We ran DFT (r2SCAN) on Rb₄BaPu₃O₁₂ (Im-3m, #229) and found that its computed minimum direct band gap is 0.56 eV and its computed band gap with SOC is 0.15 eV.